Simulation summary

When interstitial O near the interface of SiO2 on the polar faces of 4H-SiC (2.0 Å into the amorphous SiO2 from interface 2, the C face, (000-1), of 4H-SiC against SiO2, bonded to 1 O + 1 Si at charge 0, bonded to 2 Si at charge -2) is calculated with DFT-r2SCAN (remark: one site in one model; shallow levels aren't counted; its rebonding leaves an atom further out short of a bond; its depth differs with its charge), the equilibrium defect charge at EF − EV = 0, referenced to the 4H-SiC valence band is 0.00 e and the stable defect charge in the n-type limit (EF = E_CBM) of 4H-SiC is -2 e.

We ran PBEsol ΔSCF on r2SCAN+rVV10 geometries on an F atom (in F4Ta; bonded to Ta, and to Ti of the surface; one of 2 alike) of reacted TaF5 (split into F4Ta (on Si and Ti) and F (on Ti)) on pristine (001) facet of C54-type TiSi₂ (adsorption density 0.64 nm⁻²) (remark: not checked against measurements; the thin slab distorts; the surface is metastable, as it has a lower form; other products may be lower) and found that its ΔEB(F 1s) + Φ(adsorbate-free surface), relative to the average over 5 F bonded to Ta in gaseous TaF₅ is -3.98 eV.

We ran r2SCAN on HSE06 geometries on Rh on Al's site in α-Al2O3 (R-3c) (charge +1, spin 1/2, about C1 symmetry, nucleus: Rh with 6 O at 1.94 to 1.98 Å, part of the defect and with the most spin) and found that its spin-up minus spin-down electron count in the atom's Voronoi cell is 0.662 electrons.

When Zn-doped 3C-SiC (F-43m, 7.6×10²⁰ cm⁻³, 1.56% of C sites substituted) (neutral dopants on a regular lattice, r2SCAN cell of the dopant-free crystal, SOC off) is calculated with TASK on r2SCAN geometries (remark: not checked against measurements), the calculated mean energy of the in-gap dopant band (minority spin, VBM = 0) is 1.84 eV, the calculated minority-spin in-gap impurity band minimum (energy above the VBM) is 1.71 eV, the calculated energy above Ev of the top of the minority-spin impurity band in the band gap is 2.10 eV, the occupancy of the minority-spin in-gap impurity band is 89 %, the dopant (Zn) contribution to the spin-minority defect band in the gap is 28 % and the weight on the first coordination shell of Zn of the minority-spin impurity band (IB) within the bandgap is 29 %.

We ran DFT-HSE06 on a H–vacancy defect pair (Hᵢ–Va_{Hf}) in m-HfO₂ (spin state with total moment 0 μB for defect charge +1 and 1 μB for defect charge 0, metastable form of the defect at charge 0) (remark: a lower electronic state was found; the carrier changes its orbital on the way; one vibration describes it poorly; from an extrapolated curve; such barriers missed their lab check, and real ones can be far lower) and found that its height of the crossing point above the initial-state minimum in the configuration coordinate diagram, electron capture at q = +1 is 0.01 eV.

When gaseous SeCl (name: selenium monochloride) is calculated with G0W0@ωB97X-D3(BJ)//ωB97X-D3(BJ) (remark: not checked against measurements), the ionization energy of occupied level 7, counted from the highest, degenerate levels grouped is 14.0 eV, the ionization energy of occupied level 8, counted from the highest, degenerate levels grouped is 14.3 eV, the ionization energy of occupied level 9, counted from the highest, degenerate levels grouped is 20.9 eV, the ionization energy of occupied level 10, counted from the highest, degenerate levels grouped is 21.9 eV and the ionization energy of occupied level 11, counted from the highest, degenerate levels grouped is 26.6 eV.

We ran r2SCAN+rVV10 on single layer PbGeS₂ of SnS type (upper: Ge and S, lower: Pb and S) (lowest-energy 2×2 search result, polar form's cell, space group P1) (remark: not checked against measurements; only roughly relaxed, and may have returned to the polar or another known form) and found that its energy difference ΔE relative to the polar phase is -17.00 meV per 4-atom cell, its magnitude of the potential step across it is 1.43 V and its thickness from atomic positions (z_max − z_min) is 2.81 Å.

We ran DFT-HSE06 on Ag on Al's site in wurtzite AlN (P63mc) (charge -1, spin 1/2, about C3v symmetry, nucleus: Al with 4 N at 1.86 to 1.91 Å, 1.86 Å from the atom with the most spin, mean of 3 alike) and found that its ²⁷Al CQ is 3.99 MHz, its EFG asymmetry parameter η is 0.44, its spin-up minus spin-down electron count in the atom's Voronoi cell is 0.000 electrons, its s-projected spin magnetization within the atom's PAW sphere is -0.002 electrons, its l = 1 component of the spin population in the atom's PAW sphere is -0.002 electrons and its atomic d spin population ρd (PAW sphere) is 0.002 electrons.